Computed values

normal-density amorphous SiO2 generated by bond switching, one Xe atom / r2SCAN on r2SCAN+rVV10 geometries (remark: not checked against measurements; the glass is a bond-switching model) / ΔE_sol (free gas → lowest-energy site, negative if exothermic, median over 5 cells): 0.08 eV
amorphous ZrSiO4, one H2 molecule / r2SCAN on r2SCAN+rVV10 geometries (remark: not checked against measurements; a learned potential made the glass) / ΔE_sol (free gas → lowest-energy site, negative if exothermic, median over 5 cells): 0.02 eV
amorphous GeS2, one HCl molecule / PBE0-D3(BJ) on r2SCAN+rVV10 geometries (remark: not checked against measurements; a learned potential made the glass; for the intact gas, which may also react with the glass) / ΔE_sol (free gas → lowest-energy site, negative if exothermic, median over 5 cells): -0.45 eV
a-Y2Si2O7, one Ar atom / rev-vdW-DF2 on r2SCAN+rVV10 geometries (remark: not checked against measurements; a learned potential made the glass) / ΔE_sol (free gas → lowest-energy site, negative if exothermic, median over 5 cells): 0.58 eV